rSCAN predicts that a sheet of CdCl2-type magnesium dichloride (number of layers: 1) has a conduction band minimum below the vacuum level of 1.71 eV.